Task: estimate the r2SCAN meta-GGA result for the (01-12) surface of Ca4RuO6 (space group R-3c) (ending in half a plane of Ca over O, from the bulk band edges) (remark: The ionisation energy lies outside the usual range, so it may be wrong).
Answer: ionization potential (IP) 1.22 eV

Q: What does HSE06 hybrid DFT give for an orthorhombic calcium titanium oxide(0 0 1) slab (top layer 2 O, then O, from the bulk band edges)?
A: The ionization potential (IP) is 7.22 eV.